Mn2Rb3Cl7 (space group I4/mmm, No. 139) / DFT-PBE / maximum site-projected spin moment 4.363 μB; vs experiment: ordered moment = 4.2 μB (Sr3Ti2O7 type, for Mn, along c, grown from the melt, neutron diffraction)
hercynite (Al2FeO4) / DFT-r2SCAN / maximum site-projected spin moment 3.229 μB
Bi2MnSe2Te2 (space group R-3m, No. 166), isolated sheet, number of layers: 1 / PW91 / maximum site-projected spin moment 4.454 μB
VTiO4 (space group Cmmm, No. 65) / DFT-HSE06 / maximum site-projected spin moment 0.770 μB